compound & case & method & remark & nuclear quadrupole coupling constant C_Q of ¹⁷O [MHz] & electric field gradient asymmetry parameter \\
\hline
InGaZnO$_4$ (amorphous, quench rate = 270 K/ps) & O atom (bonded to 1 In, 2 Ga and 1 Zn; 2.83 Å from the defect) at an O vacancy holding one H (charge -1; as H on metal; the missing O was bonded to 2 In, 1 Ga and 1 Zn; nearest metals In at 1.9 Å, Ga at 1.9 Å, Zn at 2.0 Å, In at 2.7 Å and Ga at 3.6 Å) & DFT (r2SCAN) & such values missed their lab check; a learned potential made the glass; it may ionize in a larger cell; metals trap two of the electrons, and in HSE06 such forms are almost never as stable as charge +1 & 1.93 & 0.58 \\